- triclinic La2RhRuO8 (P-1): r²SCAN distance to the next valence band of its spin 0.01 eV
- hexagonal CrN (chromium nitride) (P6_3/mmc): r²SCAN distance to the next valence band of its spin 0.00 eV
- triclinic AuSe4S2Br2 (P-1): r2SCAN+rVV10 distance to the next valence band of its spin 0.47 eV
- monoclinic BaEuSiS4 (P2_1/m): r2SCAN+rVV10 distance to the next valence band of its spin 0.00 eV, distance to the valence top of the other spin 2.56 eV
- TlSr2MnCl8 (P2/m): r2SCAN+U+rVV10 distance to the next valence band of its spin 0.38 eV
- cubic Cs2ReI6 (Fm-3m): r2SCAN+rVV10 distance to the next valence band of its spin 0.00 eV
- monoclinic Ag3OsI2F6 (C2/m): r²SCAN distance to the next valence band of its spin 0.00 eV
- trigonal NaInPaBr6 (P-31c): r2SCAN+rVV10 distance to the next valence band of its spin 0.00 eV, distance to the valence top of the other spin 0.87 eV
- monoclinic Li2RuO3 (lithium ruthenate) (C2/c): r²SCAN distance to the next valence band of its spin 0.38 eV
- MgHfV2O6 (P1): r2SCAN+U distance to the next valence band of its spin 0.03 eV
- CaAgF4 (I41/a): r²SCAN distance to the next valence band of its spin 0.56 eV
- monoclinic NdTbBr5 (P2_1/m): r2SCAN+rVV10 distance to the next valence band of its spin 0.00 eV
- tetragonal Fe3Se4 (triiron tetraselenide) (I4_1): r²SCAN distance to the next valence band of its spin 0.09 eV
- Sr4MnN4 (P-1): r²SCAN distance to the next valence band of its spin 0.10 eV
- MnGa2Br2Cl6 (C2/m): r2SCAN+U+rVV10 distance to the next valence band of its spin 0.00 eV
- cubic Na4BaCu3F12 (Im-3): r²SCAN distance to the next valence band of its spin 0.00 eV, distance to the valence top of the other spin 0.03 eV
- monoclinic Cs8Fe2O7 (P2_1/c): r2SCAN+U distance to the next valence band of its spin 0.00 eV
- Rb2NaCrBr6 (Fm-3m): r2SCAN+U+rVV10 distance to the next valence band of its spin 0.00 eV
- trigonal TlCrSnCl6 (P312): r2SCAN+U+rVV10 distance to the next valence band of its spin 0.06 eV
- monoclinic Na2Li2CoTeO6 (C2): r2SCAN+U distance to the next valence band of its spin 0.05 eV
- rhombohedral RbTl2NpCl6 (R3): r2SCAN+rVV10 distance to the next valence band of its spin 0.13 eV, distance to the valence top of the other spin 2.19 eV
- monoclinic Na2CuMnO4 (P2/m): r2SCAN+U distance to the next valence band of its spin 0.23 eV
- monoclinic BaF3 (P2_1/m): r²SCAN distance to the next valence band of its spin 0.00 eV, distance to the valence top of the other spin 0.10 eV
- monoclinic Ca2Fe2N3 (C2/m): r²SCAN distance to the next valence band of its spin 0.56 eV
- monoclinic CsFe2Cl6 (C2): r2SCAN+U+rVV10 distance to the next valence band of its spin 0.00 eV
- K2FeBr4 (P-1): r2SCAN+U+rVV10 distance to the next valence band of its spin 0.00 eV
- tetragonal GaHfMoO6 (P4_2nm): r2SCAN+U distance to the next valence band of its spin 0.66 eV
- orthorhombic Ca2LaCu2GaO7 (Ima2): r²SCAN distance to the next valence band of its spin 0.00 eV
- trigonal KEu(SO4)2 (P-3m1): r²SCAN distance to the next valence band of its spin 0.00 eV, distance to the valence top of the other spin 0.26 eV
- monoclinic Bi3FeCr2O12 (C2/c): r2SCAN+U distance to the next valence band of its spin 0.01 eV
- RbAgYBr6 (C2): r2SCAN+rVV10 distance to the next valence band of its spin 0.23 eV
- tetragonal Mg6MnVO8 (P4/mmm): r2SCAN+U distance to the next valence band of its spin 0.14 eV